First-principles data

amorphous InGaZnO4, Zn atom (bonded to 4 O; 3.66 Å from the defect) at interstitial H (charge -1; as H on metal; nearest metals Zn at 1.6 Å, Zn at 1.7 Å, In at 3.2 Å, In at 3.2 Å and Ga at 3.3 Å) by LAK on r2SCAN geometries (remark: such values missed their lab check; a learned potential made the glass; usually not the lowest form at this charge) => quadrupole coupling C_Q of ⁶⁷Zn 38.3 MHz